First-principles data

- nickel monosilicide (space group Pnma, #62), hop of a host Si atom into an adjacent Si vacancy, 2.64 Å hop along (-0.36, -0.5, -0.17) in fractional coordinates: r2SCAN + a wind-force scattering model (remark: this method missed its lab check; its sign is often wrong in transition metals) electron-wind coefficient K = Z*_wind ρ for current along the jump (negative for a push along the electron flow) -74 μΩ·cm, product of wind effective charge and resistivity, K = ρZ*_wind, current along the a axis (negative if the atom is pushed with the electrons) -56 μΩ·cm, wind effective valence–resistivity product K for current parallel to b (negative for momentum transfer that pushes the atom along the electron flow) -120 μΩ·cm
- TiSi2 (space group Fddd), jump of one host Si atom into a neighboring Si vacancy, 2.79 Å jump with fractional vector 0.5, -0.18, 0, with a the shortest axis and c the longest: RPBE + a wind-force scattering model (remark: the same calculation in r2SCAN missed its lab check; its sign is often wrong in transition metals) electron-wind coefficient K = Z*_wind ρ for current along the jump (negative for a push along the electron flow) -272 μΩ·cm